{"formula": "HfSeS", "sg": "P3m1", "xc": "GW (G₀W₀@r2SCAN)", "calculated VBM–CBM gap [eV]": 1.7}
{"formula": "Sc₂Cu₂Zn", "sg": "Immm", "xc": "r2SCAN+rVV10", "calculated VBM–CBM gap [eV]": 0.0}
{"formula": "InGa₅BN₇", "sg": "R3m", "xc": "r²SCAN", "calculated VBM–CBM gap [eV]": 1.0}
{"formula": "half-Heusler HfPtGe", "case": "at p = 10 GPa", "xc": "HSE06", "calculated VBM–CBM gap [eV]": 1.7}